DFT results

| Crystal | Symmetry | System | Theory | Shortest bond length of Ar at the dislocation core in the 0 charge state [Å] | q_Löwdin(Ar) at the dislocation core, defect charge q = 0 [e] | Core-centre distance of the minimum-energy site, charge 0 [Å] | Excess Voronoi volume of its most stable site in the clean dislocation core, for charge state 0 [%] |
|---|---|---|---|---|---|---|---|
| Si (silicon) | Fd3̄m, No. 227 | Ar interstitial at the 90° Shockley partial dislocation, Burgers vector 1/6⟨112⟩, line along ⟨110⟩, glide plane (111), core structure: glide set, with the double-period reconstruction, one defect per 15.4 Å of line | r²SCAN | 2.74 | 0.22 | 1.9 | 3.4 |